First-principles data

| Formula | Symmetry | System | Theory | Remark | Result |
|---|---|---|---|---|---|
| HfAuIn | P-6m2 | Ni substituting for Au, 1 in 12 | r²SCAN+rVV10 | doubtful: the cells may differ in a second way, such as a distortion that only some of them made, so their differences needn't come from the stated change | substitution energy 0.4 eV |
| Ti2Ni2Zn3 | R-3m, rhombohedral | - | DFT (r2SCAN) | - | density of states within about 0.4 eV of the Fermi level 0.461 states/eV per atom |
| Fe7Pt6 (10-11) | R-3m, rhombohedral | 8.1 Å thick layer | DFT (r2SCAN) | doubtful: it includes the strain energy of another functional's geometry | surface energy 1.9 J/m2 |
| Ga4Al3N5P2 | Cm | Hg substituting for Ga (site 3 of 4), 1 in 8 | DFT (r2SCAN) | - | lattice constant a 24.70 Å; lattice constant b 3.290 Å; lattice constant c 4.783 Å; mean distance from the doped site to its 4 nearest neighbours 2.265 Å; change in volume per atom 2.678 % |
| BaNbO3 | P63/mmc, hexagonal | Nb-site vanadium, 1 in every 8 substituted | hybrid DFT (HSE06) | doubtful: it includes the strain energy of another functional's geometry | substitution energy -0.6 eV |
| YHf2N3 | - | (11-20) surface slab, ~10 Å thick, indexed on the ordered crystal's axes, outermost Y replaced by Sc | DFT (r2SCAN) | - | work function 3.0 eV |
| Zr4S5SeTe2 | Pm | - | HSE06+D3(BJ) | - | theoretical band gap 0.4 eV |
| Ta7W | Cmmm | - | DFT (r2SCAN) | - | density of states within about 0.4 eV of the Fermi level 1.160 states/eV per atom |
| Ba2Au5Ga | I4mm | - | DFT (r2SCAN) | - | density of states within about 0.2 eV of the Fermi level 0.378 states/eV per atom |
| Sc4FeRh3 (100) | I4/mmm, tetragonal | 4.5 Å thick layer | DFT (PBEsol) | - | work function 3.6 eV |
| Na3Ca3AlP4 | P63mc | neutral P interstitial, 44-atom cell, from the pure elements | hybrid DFT (HSE06) | doubtful: it includes the strain energy of another functional's geometry | defect formation energy 1.3 eV |
| Hf3Pt2NiAl3 | P-62m, hexagonal | - | hybrid DFT (HSE06) | - | density of states within about 0.4 eV of the Fermi level 0.229 states/eV per atom; shear modulus (Hill average) 92.72 GPa; Young's modulus (Hill average) 235.0 GPa; elastic constant C11 283.8 GPa; elastic constant C12 99.81 GPa; elastic constant C13 127.2 GPa |
| RbTbCdTe3 | Cmcm, orthorhombic | neutral Te vacancy (V_Te) (4-fold site), simulation box of 36 atoms | DFT (PBEsol) | not the ground state | net spin moment of the cell 36 μB; largest spin moment on one atom 5.845 μB |
| K2TaSnO6 | Fm-3m, cubic | neutral K vacancy (V_K), simulation box of 30 atoms | DFT (PBEsol) | - | density of states within about 0.4 eV of the Fermi level 0.591 states/eV per atom |
| Ba4PtP (001) | C2/c, monoclinic | 12.7 Å thick layer | vdW-DF3-opt2 | - | work function 2.6 eV |
| W2Mo4AlGa | Pmmm, orthorhombic | - | DFT (r2SCAN) | - | density 11.61 g/cm³; mean distance to the nearest neighbour 2.543 Å; lattice constant a 4.928 Å; lattice constant b 4.931 Å; lattice constant c 4.993 Å; mean distance from Al to its 12 nearest neighbours 2.767 Å |